| Compound | Symmetry | Functional | Remark | Energy of mixing from BaZrO3 and SrZrO3 in the Pm-3m structure [meV/atom] |
|---|---|---|---|---|
| tetragonal ordered Ba₀.₅Sr₀.₅ZrO₃ | P4/mmm | DFT-r2SCAN | doubtful: it includes the strain energy of another functional's geometry | 1.488 |